Simulation summary

Calculations on cubic CdO6Sr2W with revTPSS (remark: doubtful) yield a hole conductivity effective mass (directional harmonic mean) of 0.617 mₑ.
Calculations on Si (I-43m) (at 1 GPa) with SCC-DFTB (tight binding) yield a hole conductivity effective mass (directional harmonic mean) of 1.407 mₑ. In the lab, Si (Fd-3m) at ambient pressure shows a hole mass of 0.55 m_e (averaged mass).
Calculations on a sheet of HfPtS2Se2 with PBEsol yield a hole conductivity effective mass (directional harmonic mean) of 0.193 mₑ.
With PBEsol, we obtain for monoclinic ordered Sc0.4Ga0.4Al0.2N (C2/m) a hole conductivity effective mass (directional harmonic mean) of 0.565 mₑ.
With PBE, we obtain for rhombohedral Al2BaO6Ti (R32) a hole conductivity effective mass (directional harmonic mean) of 0.977 mₑ.
Calculations on InGa5Se4S2 (Cm) (+3.6% biaxial strain in the (100) plane, other dimensions held) with PBE+D3(BJ) yield a hole conductivity effective mass (directional harmonic mean) of 0.224 mₑ, an elastic strain energy of 15.10 meV atom⁻¹ and an average in-plane stress (σ_xx + σ_yy)/2 (tensile > 0) of 2.613 GPa.
With PBEsol, we obtain for CdZnSn2O6 (R3) (+0.75% uniaxial strain along [0001]) a hole conductivity effective mass (directional harmonic mean) of 2.410 mₑ, an elastic strain energy of 0.252 meV atom⁻¹ and an axial stress under uniaxial loading (tensile positive) of 1.067 GPa.
Calculations on monoclinic PtS4Zr (P2/m) with LDA yield a hole conductivity effective mass (directional harmonic mean) of 0.510 mₑ.